Computed values

* amorphous HfO2 with 6.7 OH per nm², reaction O-H* + GaCl3 → O-GaCl2* + HCl at a full inhibitor layer of aniline (bound by aniline + OH* → C6H6N* + H2O; 4.2 per nm²), less one molecule per cell,, 1.19 nm² cell, gas at 10 Pa: transition-state theory on rev-vdW-DF2//r²SCAN+rVV10 (remark: not checked against measurements; one patch of a glass that a learned potential made; with estimated vibrations) activation energy of the reaction from the adsorbed state, from the local Arrhenius slope at 250 °C 0.71 eV, log10 k$_{fwd}$ (k$_{fwd}$ in s⁻¹, adsorbed reactant) at 250 °C 6.3, log10 of the backward rate constant (s⁻¹) at 250 °C 8.4, log10 of the reaction probability at 250 °C -2.0